FeN [P6_3mc, No. 186]
functional: DFT (r2SCAN)
ρ: 5.24 g/cc
decomposition energy (negative if stable): 27 meV atom⁻¹
cohesive energy: 4.85 eV/atom

MgSc2B6 [Pmma, No. 51]
functional: DFT (r2SCAN)
ρ: 3.34 g/cc
decomposition energy (negative if stable): 4 meV atom⁻¹
cohesive energy: 5.88 eV/atom
electronic density of states at the Fermi level N(E_F): 0.26 per eV per atom

Sn7BaS8 [R3, No. 146]
functional: r2SCAN+rVV10
ρ: 4.70 g/cc
decomposition energy (negative if stable): 60 meV atom⁻¹
cohesive energy: 3.91 eV/atom

Hg [P6/mmm, No. 191]
functional: r2SCAN+rVV10
ρ: 13.28 g/cc
cohesive energy: 0.75 eV/atom
electronic density of states at the Fermi level N(E_F): 0.275 per eV per atom
expt.: Hg (solid, R-3m): density 14.193 g/cm³ (234.35 K), cohesive energy 68 kJ/mol, or 0.705 eV per atom

Al2SrO4 [C2, No. 5]
functional: r2SCAN+rVV10
ρ: 3.58 g/cc
decomposition energy (negative if stable): 15 meV atom⁻¹
cohesive energy: 6.31 eV/atom

Ir2PtNaO6 [Cmmm, No. 65]
functional: DFT (PBEsol)
ρ: 10.12 g/cc
decomposition energy (negative if stable): 2 meV atom⁻¹
electronic density of states at the Fermi level N(E_F): 0.37 per eV per atom

AlBe2LiSe4 [I-4, No. 82]
functional: DFT (r2SCAN)
ρ: 3.88 g/cc
decomposition energy (negative if stable): 39 meV atom⁻¹
cohesive energy: 3.92 eV/atom

AlPd2 [Fm-3m, No. 225]
functional: DFT (PBEsol)
ρ: 8.40 g/cc
decomposition energy (negative if stable): 192 meV atom⁻¹
electronic density of states at the Fermi level N(E_F): 0.19 per eV per atom
expt.: AlPd2 (Pnma): density 9.339 g/cm³ (X-ray)

Al5Nb [P-62c, No. 190]
functional: DFT (r2SCAN)
ρ: 3.94 g/cc
decomposition energy (negative if stable): 93 meV atom⁻¹
cohesive energy: 4.29 eV/atom
electronic density of states at the Fermi level N(E_F): 0.67 per eV per atom

Ta3C [R-3c, No. 167]
functional: DFT (r2SCAN)
ρ: 15.24 g/cc
decomposition energy (negative if stable): 184 meV atom⁻¹
cohesive energy: 8.21 eV/atom
electronic density of states at the Fermi level N(E_F): 1.02 per eV per atom

TaBaO3 [Pm-3m, No. 221]
functional: DFT (r2SCAN)
ρ: 8.88 g/cc
decomposition energy (negative if stable): 39 meV atom⁻¹
cohesive energy: 6.82 eV/atom
electronic density of states at the Fermi level N(E_F): 0.23 per eV per atom

SnRh2Y2 [P4/mbm, No. 127]
functional: DFT (r2SCAN)
ρ: 7.96 g/cc
decomposition energy (negative if stable): 81 meV atom⁻¹
cohesive energy: 5.31 eV/atom
electronic density of states at the Fermi level N(E_F): 0.75 per eV per atom

Dy2Ge2O7 [Fd-3m]
functional: DFT (r2SCAN)
ρ: 7.95 g/cc
decomposition energy (negative if stable): -49 meV atom⁻¹

Sc3Se4 [I4/mmm]
functional: DFT (r2SCAN)
ρ: 4.74 g/cc
cohesive energy: 5.08 eV/atom
electronic density of states at the Fermi level N(E_F): 0.30 per eV per atom

AlHg2CuTe4 [Pmn2_1, No. 31]
functional: DFT (r2SCAN)
ρ: 6.67 g/cc
decomposition energy (negative if stable): 9 meV atom⁻¹
cohesive energy: 2.49 eV/atom

Ba3CaRu2O9 [P63/mmc]
functional: DFT (r2SCAN)
ρ: 6.01 g/cc
decomposition energy (negative if stable): -73 meV atom⁻¹
cohesive energy: 5.47 eV/atom

Os3Y2Ge5 [C2/c, No. 15]
functional: DFT (r2SCAN)
ρ: 10.33 g/cc
decomposition energy (negative if stable): -40 meV atom⁻¹
cohesive energy: 5.70 eV/atom
electronic density of states at the Fermi level N(E_F): 0.31 per eV per atom

ScMnRh2 [P4/mmm]
functional: DFT (r2SCAN)
ρ: 8.30 g/cc
decomposition energy (negative if stable): 43 meV atom⁻¹
cohesive energy: 5.29 eV/atom
electronic density of states at the Fermi level N(E_F): 0.36 per eV per atom

TaTiPbTlS6 [P2_1/m, No. 11]
functional: DFT (r2SCAN)
ρ: 6.05 g/cc
decomposition energy (negative if stable): 11 meV atom⁻¹
cohesive energy: 4.58 eV/atom

FeO2H [R3m, No. 160]
functional: r2SCAN+rVV10
ρ: 3.99 g/cc
decomposition energy (negative if stable): 67 meV atom⁻¹
cohesive energy: 4.66 eV/atom
expt.: FeO2H (orthorhombic): density 4.28 g/cm³

Au2AgLi3Te3 [C2/m, No. 12]
functional: DFT (r2SCAN)
ρ: 6.42 g/cc
decomposition energy (negative if stable): 85 meV atom⁻¹
cohesive energy: 2.92 eV/atom

WSe2 [C2/m, No. 12]
functional: r2SCAN+rVV10
ρ: 8.87 g/cc
decomposition energy (negative if stable): 96 meV atom⁻¹
cohesive energy: 5.12 eV/atom
electronic density of states at the Fermi level N(E_F): 0.14 per eV per atom
expt.: WSe2 (P63/mmc): cohesive energy 5.13 eV per atom (heats of formation); WSe2 (hexagonal, P63/mmc): density 9.2 g/cm³ (298 K)

W3Mg2O8 [P6_3mc, No. 186]
functional: DFT (r2SCAN)
ρ: 8.42 g/cc
cohesive energy: 6.28 eV/atom

Ce2O2Se [I4/mmm, No. 139]
functional: DFT (r2SCAN)
ρ: 6.55 g/cc
decomposition energy (negative if stable): -83 meV atom⁻¹
cohesive energy: 6.54 eV/atom

Ta3Ru2 [R-3m]
functional: DFT (r2SCAN)
ρ: 15.39 g/cc
cohesive energy: 7.64 eV/atom
electronic density of states at the Fermi level N(E_F): 0.711 per eV per atom

Sn7Ti6O26 [P2_1/c, No. 14]
functional: DFT (r2SCAN)
ρ: 5.82 g/cc
decomposition energy (negative if stable): 14 meV atom⁻¹
cohesive energy: 5.73 eV/atom

AlGa2O4 [C2/m, No. 12]
functional: DFT (r2SCAN)
ρ: 4.47 g/cc
decomposition energy (negative if stable): 21 meV atom⁻¹
cohesive energy: 5.35 eV/atom

PbCaSe2 [P4/mmm, No. 123]
functional: r2SCAN+rVV10
ρ: 6.10 g/cc
decomposition energy (negative if stable): 16 meV atom⁻¹
cohesive energy: 4.17 eV/atom

MgLi2GeTe4 [I-4, No. 82]
functional: r2SCAN+rVV10
ρ: 4.17 g/cc
decomposition energy (negative if stable): 25 meV atom⁻¹
cohesive energy: 3.09 eV/atom

AuNa2P [P6_3/mmc, No. 194]
functional: hybrid DFT (HSE06)
ρ: 5.71 g/cc
decomposition energy (negative if stable): 130 meV atom⁻¹

OF6C [Cm, No. 8]
functional: r2SCAN+rVV10
ρ: 2.29 g/cc
decomposition energy (negative if stable): 35 meV atom⁻¹
cohesive energy: 3.26 eV/atom

Th3P4-type La3Te4
functional: r2SCAN+rVV10
ρ: 6.81 g/cc
decomposition energy (negative if stable): 3 meV atom⁻¹
cohesive energy: 5.09 eV/atom
electronic density of states at the Fermi level N(E_F): 0.89 per eV per atom